First-principles data

[r2SCAN] In6GaP4As3 (Cm), Sn substituting for As (next to 4 In), 1 in 9: lattice parameter along the a axis = 7.268 Å, cell length b = 4.196 Å, unit-cell parameter c = 24.34 Å, average distance from the dopant site to its 4 nearest neighbors = 2.737 Å, change in cell volume per atom = 1.075 %
[HSE06] MgCd₂Cl₆, ultrathin sheet: lattice parameter along the a axis = 3.796 Å, cell length b = 19.83 Å, separation of the outermost nuclei along the surface normal = 2.886 Å
[r2SCAN] InGaSb2 (Pmn21): lattice parameter along the a axis = 4.482 Å, cell length b = 17.94 Å, unit-cell parameter c = 6.348 Å, density = 5.571 g/cm3, mean nearest-neighbour (NN) spacing = 2.701 Å, shortest interatomic distance d_min = 2.654 Å
[PBEsol] MnCoGa₂ (I4/mmm): lattice parameter along the a axis = 3.856 Å, unit-cell parameter c = 6.579 Å
[r2SCAN] Zr₅Te₆ (P-3m1), Ru_Zr (site 1 of 4), substituted fraction x = 1/15: lattice parameter along the a axis = 11.82 Å, unit-cell parameter c = 7.124 Å, average distance from the dopant site to its 6 nearest neighbors = 3.043 Å, change in cell volume per atom = -0.389 %
[r2SCAN] VPd5As (P4/mmm), Sb substituting for As, 1 in 4: lattice parameter along the a axis = 3.962 Å, unit-cell parameter c = 7.042 Å, average distance from the dopant site to its 8 nearest neighbors = 2.592 Å, change in cell volume per atom = 1.891 %
[HSE06+D3] TiP2S6 (R3): lattice parameter along the a axis = 5.997 Å, unit-cell parameter c = 19.70 Å, density = 2.453 g/cm3, mean nearest-neighbour (NN) spacing = 2.066 Å, avg. interlayer spacing = 6.568 Å
[r2SCAN] Co3Ni2Cu2 (R3m), Ir substituting for Co (next to 9 Co and 3 Ni), 16.7% Ir: lattice parameter along the a axis = 2.525 Å, unit-cell parameter c = 43.06 Å, average distance from the dopant site to its 12 nearest neighbors = 2.563 Å, change in cell volume per atom = 4.108 %